DFT results

crystal  case  theory  remark  result
clean Cu(111)  H2 adsorbed on a full inhibitor layer of iodoethane (bound by EtI → C2H5* + I*; 2.7 per nm²), slab cell with a surface area of 1.48 nm²  transition-state theory on optB88-vdW//r2SCAN+rVV10  r2SCAN+rVV10 missed its lab check on layers' densities and losses  base-10 logarithm of the rate constant for desorption of the intact molecule in s⁻¹ at 150 °C 12.1; base-10 logarithm of the rate constant for desorption of the intact molecule in s⁻¹ at 250 °C 12.0; base-10 logarithm of the rate constant for desorption of the intact molecule in s⁻¹ at 350 °C 12.0; base-10 logarithm of the rate constant for desorption of the intact molecule in s⁻¹ at 450 °C 11.9
β-Si3N4(0001) with 6.0 × 10¹⁴ cm⁻² OH and 6.0 × 10¹⁴ cm⁻² NH  H2 adsorbed on a full inhibitor layer of (dimethylamino)trimethylsilane (bound by SiMe3(NMe2) + H* → SiC3H9* + C2H7N; 2.0 per nm²), slab cell with a surface area of 1.50 nm²  transition-state theory on HSE06-D3(BJ)//r2SCAN+rVV10  r2SCAN+rVV10 missed its lab check on layers' densities and losses; the slab has a lower form  base-10 logarithm of the rate constant for desorption of the intact molecule in s⁻¹ at 150 °C 12.1; base-10 logarithm of the rate constant for desorption of the intact molecule in s⁻¹ at 250 °C 12.1; base-10 logarithm of the rate constant for desorption of the intact molecule in s⁻¹ at 350 °C 12.0; base-10 logarithm of the rate constant for desorption of the intact molecule in s⁻¹ at 450 °C 11.9
a-HfO2 with an OH site density of 6.7 sites/nm²  tricarbonyl(trimethylenemethane)ruthenium adsorbed on a full inhibitor layer of acetylacetone (enol) (bound by Hacac + OH* → C5H7O2* + H2O; 3.3 per nm²), slab cell with a surface area of 1.19 nm²  transition-state theory on ωB97M-V//r2SCAN+rVV10  not checked against measurements; one patch of a glass that a learned potential made; with estimated vibrations  base-10 logarithm of the rate constant for desorption of the intact molecule in s⁻¹ at 150 °C 11.6; base-10 logarithm of the rate constant for desorption of the intact molecule in s⁻¹ at 250 °C 12.7
amorphous SiO2 with 4.1 OH per nm²  pentakis(dimethylamido)tantalum adsorbed on a full inhibitor layer of (dimethylamino)trimethylsilane (bound by SiMe3(NMe2) + H* → SiC3H9* + C2H7N; 2.8 per nm²), less one molecule per cell,, 1.45 nm² cell  transition-state theory on HSE06-D3(BJ)//r2SCAN+rVV10  not checked against measurements; one patch of a glass that a learned potential made; the slab has a lower form; with estimated vibrations  base-10 logarithm of the rate constant for desorption of the intact molecule in s⁻¹ at 150 °C 11.5
clean Ru(0001)  tricarbonyl(1,3-cyclohexadiene)ruthenium adsorbed on a full inhibitor layer of butylphosphonic acid (bound by BuPO3H2 → PC4H10O3* + ½ H2; 5.7 per nm²), slab cell with a surface area of 1.57 nm²  transition-state theory on optB88-vdW//r2SCAN+rVV10  not checked against measurements; the reference layer relaxed to a lower form; with estimated vibrations  base-10 logarithm of the rate constant for desorption of the intact molecule in s⁻¹ at 150 °C 10.4; base-10 logarithm of the rate constant for desorption of the intact molecule in s⁻¹ at 250 °C 11.9; base-10 logarithm of the rate constant for desorption of the intact molecule in s⁻¹ at 350 °C 12.9
clean Mo(110)  H2 adsorbed on a full inhibitor layer of pyrrole (bound by pyrrole → C4H4N* + ½ H2; 4.6 per nm²), slab cell with a surface area of 1.54 nm²  transition-state theory on rev-vdW-DF2//r2SCAN+rVV10  r2SCAN+rVV10 missed its lab check on layers' densities and losses  base-10 logarithm of the rate constant for desorption of the intact molecule in s⁻¹ at 150 °C 12.9; base-10 logarithm of the rate constant for desorption of the intact molecule in s⁻¹ at 250 °C 12.9; base-10 logarithm of the rate constant for desorption of the intact molecule in s⁻¹ at 350 °C 12.9; base-10 logarithm of the rate constant for desorption of the intact molecule in s⁻¹ at 450 °C 12.8
bare W(110)  bis(cyclopentadienyl)dimethylhafnium adsorbed on a full inhibitor layer of (dimethylamino)trimethylsilane (bound by SiMe3(NMe2) → SiC5H14N* + ½ H2; 2.0 per nm²), 1.48 nm² cell  transition-state theory on rev-vdW-DF2//r2SCAN+rVV10  not checked against measurements; with estimated vibrations  base-10 logarithm of the rate constant for desorption of the intact molecule in s⁻¹ at 150 °C 12.3
(2×1)-reconstructed Si0.5Ge0.5(100) with each dimer atom capped by one H  PH3 adsorbed, slab cell with a surface area of 1.22 nm²  transition-state theory on optB88-vdW//r2SCAN+rVV10  not checked against measurements; one random arrangement of the alloy  base-10 logarithm of the rate constant for desorption of the intact molecule in s⁻¹ at 150 °C 12.2; base-10 logarithm of the rate constant for desorption of the intact molecule in s⁻¹ at 250 °C 12.6; base-10 logarithm of the rate constant for desorption of the intact molecule in s⁻¹ at 350 °C 12.8; base-10 logarithm of the rate constant for desorption of the intact molecule in s⁻¹ at 450 °C 13.0
a-Si2N2O with mixed termination (1.7 NH2 + 3.4 OH + 3.4 NH per nm²)  Mo(CO)6 adsorbed, slab cell with a surface area of 1.18 nm²  transition-state theory on rev-vdW-DF2//r2SCAN+rVV10  not checked against measurements; one patch of a glass that a learned potential made; the slab has a lower form  base-10 logarithm of the rate constant for desorption of the intact molecule in s⁻¹ at 150 °C 12.4
AlN(0001), with NH2 on three in four of the top Al atoms and NH3 on the rest, carrying the product of Mo(CO)6 → Mo(CO)5* + CO  H2 adsorbed, 1.00 nm² cell  transition-state theory on rev-vdW-DF2//r2SCAN+rVV10  not checked against measurements; the polar slab has an unscreened field  base-10 logarithm of the rate constant for desorption of the intact molecule in s⁻¹ at 150 °C 11.9; base-10 logarithm of the rate constant for desorption of the intact molecule in s⁻¹ at 250 °C 11.9; base-10 logarithm of the rate constant for desorption of the intact molecule in s⁻¹ at 350 °C 11.9; base-10 logarithm of the rate constant for desorption of the intact molecule in s⁻¹ at 450 °C 11.9
amorphous Al2O3 with 7.2 OH per nm²  MoCl5 adsorbed on a full inhibitor layer of pivalic acid (bound by tBuCOOH + OH* → C5H9O2* + H2O; 3.6 per nm²), 1.11 nm² cell  transition-state theory on HSE06-D3(BJ)//r2SCAN+rVV10  not checked against measurements; one patch of a glass that a learned potential made; the slab has a lower form; with estimated vibrations  base-10 logarithm of the rate constant for desorption of the intact molecule in s⁻¹ at 250 °C 12.9
bare TiN(100)  bis(ethylcyclopentadienyl)ruthenium adsorbed on a full inhibitor layer of butylamine (bound by BuNH2 → C4H10N* + ½ H2; 5.6 per nm²), 1.78 nm² cell  transition-state theory on optB88-vdW//r2SCAN+rVV10  not checked against measurements; its electronic state is in doubt; with estimated vibrations  base-10 logarithm of the rate constant for desorption of the intact molecule in s⁻¹ at 150 °C 11.9
a-Ta2O5 with an OH site density of 4.7 sites/nm²  HfCl4 adsorbed on a full inhibitor layer of bis(dimethylamino)dimethylsilane (bound by SiMe2(NMe2)2 + H* → SiC4H12N* + C2H7N; 3.1 per nm²), slab cell with a surface area of 1.27 nm²  transition-state theory on HSE06-D3(BJ)//r2SCAN+rVV10  not checked against measurements; one patch of a glass that a learned potential made; the slab has a lower form; with estimated vibrations  base-10 logarithm of the rate constant for desorption of the intact molecule in s⁻¹ at 150 °C 11.5; base-10 logarithm of the rate constant for desorption of the intact molecule in s⁻¹ at 250 °C 12.5
Si(100)-(2×1), with one H on each dimer atom  tricarbonyl(trimethylenemethane)ruthenium adsorbed, 1.18 nm² cell  transition-state theory on optB88-vdW//r2SCAN+rVV10  not checked against measurements  base-10 logarithm of the rate constant for desorption of the intact molecule in s⁻¹ at 150 °C 12.1; base-10 logarithm of the rate constant for desorption of the intact molecule in s⁻¹ at 250 °C 13.0
a-InGaZnO4 with an OH site density of 6.9 sites/nm²  HfCl4 adsorbed on a full inhibitor layer of (dimethylamino)trimethylsilane (bound by SiMe3(NMe2) + H* → SiC3H9* + C2H7N; 3.4 per nm²), slab cell with a surface area of 1.16 nm²  transition-state theory on optB88-vdW//r2SCAN+rVV10  not checked against measurements; one patch of a glass that a learned potential made; the slab has a lower form; with estimated vibrations  base-10 logarithm of the rate constant for desorption of the intact molecule in s⁻¹ at 150 °C 11.9; base-10 logarithm of the rate constant for desorption of the intact molecule in s⁻¹ at 250 °C 12.8